DFT results

We ran one-shot HSE06 on r2SCAN+rVV10 orbitals and geometries on a substrate-free ZrO$_{2}$ film 8 cation layers thick, cut parallel to the (112) plane of the tetragonal P42/nmc crystal (5 adsorbed H$_{2}$O per face per 37 Å² surface unit cell, indices based on a 3.6 × 3.6 × 5.2 Å unit cell) (remark: not checked against measurements; it may have no barrier to the lower form; only metastable) and found that its E$_{form}$ from bulk monoclinic P21/c and free molecular H$_{2}$O at 0 K is -52.9 meV per cation. When a substrate-free Hf$_{0.5}$Zr$_{0.5}$O$_{2}$ film 4 cation layers thick, cut parallel to the (110) plane of the tetragonal P42/nmc crystal (Miller indices referred to a 3.6 × 3.6 × 5.2 Å cell, alternating Hf and Zr planes, 2 H$_{2}$O adsorbed per 26 Å² cell on each surface) is calculated with PBEsol on r2SCAN+rVV10 geometries (remark: not checked against measurements), the E$_{form}$ from bulk monoclinic P21/c and free molecular H$_{2}$O at 0 K is -19.3 meV per cation and the E(parent bulk) − E(monoclinic P21/c bulk) is 106.6 meV per cation. We ran r2SCAN+rVV10 on a vacuum-separated HfO$_{2}$ ($\bar{1}$11) slab containing 5 cation layers and constructed from the monoclinic structure (space group P21/c) (after adsorption of 4 H$_{2}$O per 44 Å² on each of the two surfaces) (remark: not checked against measurements) and found that its E$_{form}$ from bulk monoclinic P21/c and free molecular H$_{2}$O at 0 K is -107.4 meV per cation.